In2Ga2Se3Te (space group Fmm2) by PBEsol → mean atomic volume 25.6 Å3/atom
tetragonal BaTiO3 (space group P4mm), -1% biaxial strain in the (001) plane by PBEsol+U → ΔE vs. the undeformed cell 2.654 meV/atom, average in-plane stress (σ_xx + σ_yy)/2 (tensile > 0) -3.151 GPa
Ge4SSe3 (space group Pm), +0.5% strain applied along the [001] axis by HSE06@PBE → calculated direct gap E_g,dir 1.434 eV
FeCl2 (iron(II) chloride) (space group R-3m), +1.5% biaxial (0001) strain at constant perpendicular cell length by vdW-DF2 → average DOS within approximately ±0.2 eV of the Fermi level 1.183 states/eV per atom, Fermi velocity averaged over the Fermi surface 0.974 10⁵ m/s, near-E_F spin polarization -100 %, maximum local spin moment 3.573 Bohr magnetons [observed: unstrained FeCl2 (hexagonal, R-3m): ordered moment = 4.4 μB (for Fe, neutron diffraction)]
t-hafnium dioxide, under 4 GPa by LDA → static dielectric constant 42.5 [observed: HfO2 (phase not stated) at ambient pressure: static permittivity = 24]
Mg2GeSiN4 (space group Pc), +1% uniaxial strain along [100] by LDA → directionally averaged hole effective mass (harmonic mean) 1.562 m_e, ΔE vs. the undeformed cell 0.860 meV/atom, uniaxial stress σ (positive in tension) 2.651 GPa
HfZrTiN3 (space group P3m1), -0.5% strain applied along the [0001] axis by SevenNet-l3i5 (machine-learned potential) → ΔE vs. the undeformed cell 0.249 meV/atom, uniaxial stress σ (positive in tension) -1.422 GPa
SnPbO2 (space group P4mm), -3% biaxial strain in the (001) plane by r²SCAN+rVV10 → mean atomic volume 17.9 Å3/atom
6H-silicon carbide (space group P6_3mc) by WC → calculated band-gap energy 1.93 eV [observed: band gap = 2.86 eV (6H, 300 K)]
Ge7Si3 (space group R3m) by rSCAN → directionally averaged hole effective mass (harmonic mean) 0.116 m_e
YScInN3 (space group P3m1), -2% strain applied along the [0001] axis by r²SCAN → electron effective mass 0.50 m_e
GaAl6PAs6 (space group Imm2), +4.5% shear deformation between [010] and [100] by PBE → directionally averaged hole effective mass (harmonic mean) 0.231 m_e, ΔE vs. the undeformed cell 4.187 meV/atom, τ_shear 1.286 GPa